Simulation summary

crystal; space group; method; result
Co6PtIrSi4; Pm; r2SCAN; "electronic density of states near the Fermi level (within about 0.4 eV) 0.545 states/eV per atom; spin polarization near E_F -33.05 %; highest spin moment of any atom 1.255 μB"
ordered W0.25Mo0.75S1.75Te0.25; P3m1; HSE06+D3(BJ); computed minimum vertical band gap 1.458 eV